Within DFT (PBEsol), MgCdZn2S4 (space group P3m1) (+2% biaxial strain in the (0001) plane, other dimensions held) (remark: without LO-TO splitting) is found to have a highest zone-center phonon frequency of 359 cm-1.
magnesium tin nitride (space group P3m1, No. 156) ((0001) plane strained biaxially by -3%, remaining dimensions unchanged) was studied in MACE-MPA-0+D3(BJ) (machine-learned potential) (remark: without LO-TO splitting), where its highest zone-center phonon frequency equals 683 cm-1.